Q: What does GGA-PBEsol give for the (100) surface of TaMo3 (P4/nmm) (9.5 Å film)?
A: The surface energy per unit area is 3.76 J/m^2.

Task: estimate the GGA-PBEsol result for Hf substituting for W in hexagonal WO3 (P6/mmm, hexagonal) (16.7% Hf) (remark: doubtful: the cells may be in different spin or electronic states, so their differences needn't come from the stated change).
Answer: calculated widest DOS gap near the Fermi level E_F 0.519 eV
In the lab, WO3 (hexagonal, P6/mmm) shows an optical gap of 3.17 eV (nanostructure, hydrothermal nanosheet film grown with 20% ethanol, UV-Vis Tauc plot).

Task: estimate the AM05+U result for AgAu2VSe4 (P-42m) (remark: doubtful).
Answer: conduction-band effective mass 2.02 m₀

Q: What does PBEsol+D3(BJ) give for the (110) AgCuAl3 surface (I4mm, tetragonal) (7.9 Å film)?
A: The E_vac − E_F is 4.41 eV.

Task: estimate the r²SCAN result for a neutral Au-site vacancy (site 4 of 4) in Au9AgIn2 (P4/mmm, tetragonal) (24-atom cell).
Answer: mean density of states in a window of roughly ±0.4 eV centred on E_F 0.305 states/eV per atom

Q: What does HSE give for SrPdTe (I41md, tetragonal)?
A: The unit cell dimension a is 4.482 Å, the lattice constant c is 16.26 Å, the calculated density is 6.539 g/cc, the average nearest-neighbor distance ⟨d_NN⟩ is 2.905 Å and the closest atom–atom distance is 2.650 Å.

Q: What does HISS give for the (100) Ru3RhAl4 surface (I4/mmm, tetragonal) (10.5 Å film)?
A: The E_vac − E_F is 4.88 eV.

Q: What does r2SCAN+rVV10 give for Cd substituting for In (site 2 of 2) in Y2ScIn3Se6 (C2/m, monoclinic) (1 in 12)?
A: The substitutional energy is 0.73 eV.

Task: estimate the HSE result for a (100) film of Zr4N5 (about 11 Å thick, with O for the outermost N).
Answer: E_vac − E_F 1.49 eV

Q: What does r²SCAN give for In substituting for Si in wurtz-kesterite Ag2FeSiS4 (1 in 4)?
A: The unit cell dimension a is 6.481 Å, the b-axis lattice constant is 6.651 Å, the lattice constant c is 10.20 Å, the average of the 4 shortest interatomic distances from the doping site is 2.455 Å and the ΔV/V (per-atom volumes) is 2.449 %.

Task: estimate the LDA result for Cd substituting for Hg (4-fold site) in HgS (Pmn21, orthorhombic) (1 in 12).
Answer: calculated widest DOS gap near the Fermi level E_F 0.462 eV and calculated energy separation between the highest filled and lowest empty states 0.462 eV
Experimentally, undoped HgS (cinnabar (alpha), P3121) has a band gap of 2.1 eV (direct).

Q: What does r²SCAN give for the (111) surface of Mg2Si (Fm-3m) (14.6 Å film)?
A: The calculated E_gap is 0.71 eV.
When bulk Mg2Si (cubic, Fm-3m) is measured, the band gap is 0.77 eV.

Q: What does GGA-PBEsol give for a neutral S vacancy in Ti4GaC2S (P-6m2) (32-atom cell)?
A: The mean density of states in a window of roughly ±0.4 eV centred on E_F is 0.378 states/eV per atom.

Q: What does LDA give for a nanosheet of Mg2VBr6 (C2/m, monoclinic) (1 layer)?
A: The largest single-site spin moment (m_max) is 2.536 Bohr magnetons.

Q: What does GGA-PBEsol give for Mn2Co4Ga2C (I4/mmm)?
A: The net magnetic moment μ is 0.84 μB/atom.

Q: What does r²SCAN give for a neutral F-site vacancy in Fr3IrF6 (Fm-3m, cubic) (30-atom cell)?
A: The net μ_spin per cell is 1 Bohr magnetons.